formula & space group & case & functional & remark & result \\
\hline
GaN & - & complex of a Ga-site vacancy and S substituting for N (V$_\text{Ga}$–S$_\text{N}$), net spin 3 μB at charge +1 and 2 μB at charge 0, in a metastable form at charge 0 & DFT-HSE06 & the spin is unsure; such energies were too low in their lab check & vertical emission energy if radiative (electron capture at charge +1) 1.48 eV; vertical photoionization energy (electron release from charge 0) 2.66 eV; vertical emission energy if radiative (hole capture at charge 0) 0.56 eV; vertical photoionization energy (hole release from charge +1) 1.73 eV \\
hexagonal La2O3 & P-3m1 & Ni on La's site, net spin 2 μB at charge -1 and 1 μB at charge -2, in a metastable form at charge -1 & DD-r²SCAN & it has rearranged away from the named sites; such values missed their lab check & vertical emission energy if radiative (electron capture at charge -1) 0.73 eV; vertical photoionization energy (electron release from charge -2) 3.21 eV \\
3C-SiC & F-43m, cubic & Mg substituting for Si (Mg$_\text{Si}$), net spin 1 μB at charge -1 and 0 μB at charge -2 & DD-r²SCAN & such values missed their lab check & vertical emission energy if radiative (electron capture at charge -1) 0.73 eV; vertical photoionization energy (electron release from charge -2) 1.57 eV; vertical emission energy if radiative (hole capture at charge -2) 1.03 eV; vertical photoionization energy (hole release from charge -1) 1.88 eV \\
β-Si$_3$N$_4$ & - & complex of H at an interstitial site and C substituting for N (H$_\text{i}$–C$_\text{N}$), on the N site with 3 Si neighbours at a mean 1.73 Å, net spin 0 μB at charge +2 and 1 μB at charge +1, in a metastable form at charge +1 & DFT-HSE06 & a lower electronic state was found; one charge is never the lowest (negative U); the pair isn't bound at some charges; such energies were too low in their lab check & vertical emission energy if radiative (electron capture at charge +2) 2.02 eV; vertical photoionization energy (hole release from charge +2) 3.75 eV \\